{"compound": "C6H2F4O2", "space_group": "P21/c, monoclinic", "method": "r2SCAN+D3(BJ)", "electron effective mass [m_e]": 0.62}
{"compound": "Y2SiCrO8", "space_group": "I-4, tetragonal", "method": "mBJ", "electron effective mass [m_e]": 5.00}
{"compound": "Ba4Bi2S", "space_group": "I4/mmm, tetragonal", "system": "at 3 GPa", "method": "HSE06", "remark": "doubtful: two programs disagree under PBEsol", "electron effective mass [m_e]": 0.26}
{"compound": "orthorhombic WSnO4", "system": "+4.5% shear strain between [001] and [100]", "method": "PBEsol", "electron effective mass [m_e]": 1.11}